As measured, La2O3 (P-3m1) has a density of 6.51 g/cm³ (approximate) and a cohesive energy of 7.04 eV per atom. When La2O3 (Pnma, orthorhombic) is calculated with DFT-r2SCAN, the density is 6.80 g/cm³ and the cohesive energy is 6.86 eV/atom.
In experiments on TiPbO3 (tetragonal, P4mm), the density is 7.999 g/cm³ (single crystal). We ran r2SCAN+rVV10 on cubic perovskite TiPbO3 and found that its density is 8.33 g/cm³, its energy above competing phases is 19 meV/atom and its cohesive energy is 5.90 eV/atom.
We ran r2SCAN+rVV10 on Zr5Cs4O12 (P-3m1, trigonal) and found that its density is 5.74 g/cm³, its energy above competing phases is 45 meV/atom and its cohesive energy is 6.35 eV/atom.
When CrWTa5C5 (I4mm, tetragonal) is calculated with DFT-r2SCAN, the density is 14.28 g/cm³, the energy above competing phases is 15 meV/atom, the cohesive energy is 8.00 eV/atom and the states at Fermi level is 0.47 per eV per atom.
When AgTaO3 (perovskite type) is measured, the density is 9.244 g/cm³ (X-ray cell volume). When AgTaO3 (Pnma) is calculated with DFT-r2SCAN, the density is 9.23 g/cm³, the energy above competing phases is 0 meV/atom and the cohesive energy is 6.07 eV/atom.
We ran DFT-r2SCAN on Ga3BeMg2LiTe8 (P-4, tetragonal) and found that its density is 4.68 g/cm³, its energy above competing phases is 11 meV/atom and its cohesive energy is 3.04 eV/atom.
When Nb10O23 (C2/m, monoclinic) is calculated with DFT-r2SCAN, the density is 4.74 g/cm³, the energy above competing phases is 8 meV/atom, the cohesive energy is 6.78 eV/atom and the states at Fermi level is 0.15 per eV per atom.
When CoFe2NbTiSi (Cmc21, orthorhombic) is calculated with DFT-r2SCAN, the density is 7.21 g/cm³, the energy above competing phases is 76 meV/atom, the cohesive energy is 5.38 eV/atom and the states at Fermi level is 0.80 per eV per atom.
We ran DFT-PBEsol on ZnIr2Ge (Fm-3m, cubic) and found that its density is 15.87 g/cm³, its energy above competing phases is 65 meV/atom and its states at Fermi level is 0.33 per eV per atom.
We ran r2SCAN+rVV10 on Nb3CsSb3 (P-3m1, trigonal) and found that its density is 6.81 g/cm³, its energy above competing phases is 4 meV/atom, its cohesive energy is 4.66 eV/atom and its states at Fermi level is 0.62 per eV per atom.
When Hf3C2S (P63/mmc) is calculated with DFT-r2SCAN, the density is 11.61 g/cm³, the energy above competing phases is -7 meV/atom, the cohesive energy is 7.57 eV/atom and the states at Fermi level is 0.15 per eV per atom.
We ran DFT-r2SCAN on SnFe4Sb3 (Amm2, orthorhombic) and found that its density is 6.88 g/cm³, its energy above competing phases is 97 meV/atom, its cohesive energy is 3.60 eV/atom and its states at Fermi level is 0.45 per eV per atom.